DFT results

Calculations on CH<sub>3</sub>OH(ads) → CH<sub>2</sub>OH(ads) + H(ads) on acetylacetonate-covered Mo(321) (1.8 ligands/nm²) (1.67 nm² cell, acac: acetylacetonate) with harmonic transition-state theory on optB88-vdW//rev-vdW-DF2 (remark: the same calculation in rev-vdW-DF2 missed its lab check on clean surfaces' barriers; the layer has a lower arrangement that the search missed; any barrier to entering the layer is left out) yield a log10(reaction probability per collision from the gas) at 300 °C, site blocking by the layer ignored of -0.4.
With harmonic transition-state theory on r²SCAN+rVV10//rev-vdW-DF2, we obtain for the reaction Ru(CH2CHCH2)2(cod)* → Ru(CH2CHCH2)(CH2CHCH)(cod)* + H* on Ru(0001) precovered with 10.1 H per nm² (1.59 nm² cell, cod: 1,5-cyclooctadiene) (remark: the same calculation in rev-vdW-DF2 missed its lab check on clean surfaces' barriers; the search may have missed a lower arrangement of the layer; the barrier may be too low, as DFT didn't follow the whole path; any barrier to entering the layer is left out; may be too fast, as any rise to the separated fragments isn't counted) a log10(reaction probability per collision from the gas) at 300 °C, site blocking by the layer ignored of 0.0.